DFT results

We ran PBE+D3(BJ) on Nb2SSe2Te (P3m1) (+1% biaxial strain in the (0001) plane, other dimensions held) and found that its mean nearest-neighbour distance is 2.587 Å, its minimum first-shell distance around Nb is 2.451 Å and its maximum first-shell Nb–neighbour separation r_max is 2.608 Å. We ran DFT (PBEsol) on TiSi6C7 (R3m) (uniaxial [0001] strain of +1.5%, laterally clamped) and found that its mean nearest-neighbour distance is 1.906 Å, its minimum first-shell distance around C is 1.894 Å and its maximum first-shell C–neighbour separation r_max is 2.085 Å. We ran DFT (PBEsol) on ZnSe (F-43m) (on the lattice of ZnS) and found that its mean nearest-neighbour distance is 2.317 Å and its average Se-site bond length (4 nearest neighbors) is 2.317 Å. We ran DFT (PBEsol) on PbMgLi2 (P63/mmc) ((10-10) biaxial strain, ε_∥ = +2.4%, ε_⊥ = 0) and found that its mean nearest-neighbour distance is 2.877 Å, its minimum first-shell distance around Pb is 2.827 Å and its maximum first-shell Pb–neighbour separation r_max is 3.241 Å.